Computed values

formula & space group & case & theory & remark & result \\
\hline
Rh in place of one Ru atom in the top plane of the stepped Ru(10-15) surface & - & - & BEEF-vdW on rescaled rev-vdW-DF2 geometries & the same calculation in rev-vdW-DF2 missed its lab check on pure metals & substitution energy (Rh taken from solid Rh, Ru returned to solid Ru) -0.46 eV; segregation energy (from the like site 3.9 Å deep, negative if this site is favored) -0.46 eV \\
IrH(CO)$_4$(ads) → Ir(CO)$_4$(ads) + H(ads) on Ir(111) at a CO precoverage of 5.8 nm⁻² & - & lateral cell area: 1.03 nm² & rev-vdW-DF2 & this method missed its lab check on clean surfaces' barriers; the layer rearranges into a higher form than its reference, and a lower one may exist; an adsorbed state may be short-lived; it may split as it lands; only an estimate, as no saddle converged & activation barrier from the adsorbed reactant 0.18 eV \\
melt-quenched amorphous InGaZnO$_4$ (quench rate 3 K/ps) & - & O atom (neighbours Ga at 1.93 Å (which has 4 O), In at 2.11 Å (5 O), In at 2.20 Å (5 O)), defect-free, melt-quenched sample 6, broadened by 1 eV, energy scale aligned to the experimental peak of ZnO & r2SCAN with a full core hole & not checked against measurements; a learned potential made the glass & peak cross-section of the O K-edge absorption (1st of 5 peaks) 0.76 Mb; peak cross-section of the O K-edge absorption (2nd of 5 peaks) 0.68 Mb; peak cross-section of the O K-edge absorption (3rd of 5 peaks) 0.88 Mb; peak cross-section of the O K-edge absorption (4th of 5 peaks) 0.76 Mb; peak cross-section of the O K-edge absorption (5th of 5 peaks) 0.39 Mb \\
a-In-Ga-O (cation ratio In:Ga = 2:1) & - & In atom (with a share of the trapped electrons; neighbours O at 2.10, 2.18, 2.26, 2.26 and 2.33 Å; nearest metal In at 3.13 Å; 1.9 Å from the defect) at an O vacancy (charge 0; the missing O was bonded to 4 In; nearest metals In at 1.8 Å, In at 1.9 Å, In at 2.4 Å, In at 2.5 Å and Ga at 3.5 Å) & LAK on r2SCAN geometries & such values missed their lab check, which had only other elements; a learned potential made the glass; the sign means little, as η is near 1 & quadrupole coupling C_Q of ¹¹⁵In 192 MHz; field-gradient asymmetry η 0.73 \\
amorphous HfO2 on amorphous InGa3Zn2O8 & - & O atom (bonded to 1 Si at 1.62 Å, 1 Ga at 2.16 Å and 1 In at 2.18 Å; bonded to the added Si; 2.5 Å into the amorphous InGa3Zn2O8 from the interface) at Si on Ga's site with added H (charge +2; 1.8 Å into the amorphous InGa3Zn2O8 from the interface) in a stack & r2SCAN ΔSCF on HSE06 geometries & atoms' shifts narrowly missed their lab check; one small model of the interface; includes a wider rearrangement of the stack & core-level O 1s binding-energy shift (relative to the mean line inside the amorphous InGa3Zn2O8 without the defect) 0.71 eV \\
cubic AlIn$_3$As$_4$ & P$\bar{4}$3m & substitutional Ag on the In site (AgIn), chemically ordered alloy & r2SCAN+rVV10 with HSE06 band edges & a charge may not be stable; such peaks were too low in GaN & emission peak if radiative (hole capture at charge -2) 0.75 eV \\
Al$_2$SiO$_5$ (amorphous) & - & reaction Al-O + NH3 → Al-NH2 + H-O of one molecule with one Al-O bond, one site selected for a low-lying transition state and product, d(Al–O) = 1.72 Å, ∠Al–O–Al = 169°, attacked Al with 4 O neighbors, leaving O with 2 Al & transition-state theory on r2SCAN+rVV10 & not checked against measurements; a learned potential made the glass; other bonds change too; includes the molecule's move from another atom, where it may react more easily; the attacked bond doesn't fully break; no tunnelling or back reaction & log10 of the prefactor in s⁻¹ (including the zero-point term, 25 °C) 13.9; log10 of the prefactor in s⁻¹ (including the zero-point term, 400 °C) 13.2; log10 of the prefactor in s⁻¹ (including the zero-point term, 900 °C) 13.1 \\
In/GaN(10$\bar{1}$0) (single adatom, bare surface) & - & - & r2SCAN+rVV10 & this method missed its lab check on barriers; the search for paths was incomplete; a saddle lies slightly off the traced path; a lower route may have been missed & hopping diffusion barrier in the easiest direction 0.320 eV \\